{"formula": "Sb2Sr2CaZn2O8", "sg": "I4/mmm", "xc": "r2SCAN+rVV10", "formation energy [eV per atom]": -1.96}
{"formula": "ordered Hf0.5Zr0.5O2", "sg": "Pc, monoclinic", "xc": "GGA-PBEsol", "volume [Å³ per atom]": 11.1}
{"formula": "PbSrHfZrO6", "sg": "F-43m", "xc": "GGA-PBEsol", "volume [Å³ per atom]": 14.0}
{"formula": "Ga1 In3 S1 Se3", "case": "sheet", "xc": "vdW-DF2", "remark": "doubtful", "ionization energy [eV]": 6.01}
{"formula": "SnGeN2", "sg": "Ima2", "xc": "GGA-PBEsol", "calculated smallest direct gap [eV]": 1.496}
{"formula": "S3 Se1 Sn1 W1", "sg": "P3m1, trigonal", "case": "under biaxial strain of +1% in the (0001) plane", "xc": "HSE03", "calculated band gap [eV]": 0.18}
{"formula": "As1 Cr1 Cu1 I1", "sg": "R3m, rhombohedral", "case": "under biaxial strain of +1% in the (0001) plane", "xc": "GGA-PBE", "density of states within about 0.2 eV of the Fermi level [states/eV per atom]": 0.230, "mean Fermi velocity [10⁵ m/s]": 2.128, "spin polarisation near the Fermi level [%]": 99.82, "largest spin moment on one atom [μB]": 3.145, "energy relative to the unstrained cell [meV/atom]": 0.831, "mean in-plane stress, positive in tension [GPa]": 0.553}
{"formula": "Ta2W2Mo3", "sg": "C2/m", "xc": "PET-OMat-S (machine-learned potential)", "bulk modulus [GPa]": 247}
{"formula": "Bi1 F4 Na1", "sg": "R-3m, rhombohedral", "xc": "PET-MAD-S 1.6+D3(BJ) (machine-learned potential)", "lowest optical phonon at the zone centre (negative if imaginary) [cm⁻¹]": 79.95}
{"formula": "rock-salt NaBr", "sg": "Fm-3m", "xc": "PBE+D3", "calculated band gap [eV]": 4.30, "experimental value": "band gap 7.5 eV (NaCl structure)"}
{"formula": "As4 Si3", "sg": "P31c, trigonal", "case": "under biaxial strain of -3.6% in the (0001) plane", "xc": "HSE03", "remark": "doubtful: the step to a band edge, which was taken from another method's bands, may not hold here", "calculated smallest direct gap [eV]": 0.610}
{"formula": "In", "sg": "Im-3m, cubic", "xc": "WC+SOC", "density of states within about 0.2 eV of the Fermi level [states/eV per atom]": 0.452, "mean Fermi velocity [10⁵ m/s]": 15.14}
{"formula": "ordered IrGe0.25Si0.75", "sg": "Pm, monoclinic", "xc": "GGA-PBE", "formation energy [eV per atom]": -0.56}
{"formula": "K1 P2", "sg": "Fd-3m, cubic", "xc": "SevenNet-0 (machine-learned potential)", "bulk modulus [GPa]": 89}
{"formula": "21R-SiC", "case": "+0.75% uniaxial strain parallel to [1-100]", "xc": "GGA-PBEsol", "hole mass (harmonic mean over directions) [m_e]": 0.623, "energy relative to the unstrained cell [meV/atom]": 0.820, "uniaxial stress, positive in tension [GPa]": 3.443, "experimental value": "unstrained SiC (6H, P63mc): hole mass 1 m_e (single overall value)"}
{"formula": "Au1 Co1 Pt1 Sn1", "sg": "F-43m, cubic", "xc": "LDA", "density of states within about 0.2 eV of the Fermi level [states/eV per atom]": 1.523, "mean Fermi velocity [10⁵ m/s]": 2.301, "spin polarisation near the Fermi level [%]": -71.28, "largest spin moment on one atom [μB]": 1.483}